Calculated properties

RPBE//rev-vdW-DF2 gives *MoO2Br2 → *MoO2Br + *Br on CO*-precovered Mo(321), 7.2 CO* nm⁻² (1.11 nm² cell) (remark: the saddle has no imaginary mode on a rigid slab; the layer rearranges into a higher form than its reference, and a lower one may exist; the clean surface's value is doubtful) an energy of the transition state less that on the clean surface, both relative to the gas of 2.51 eV.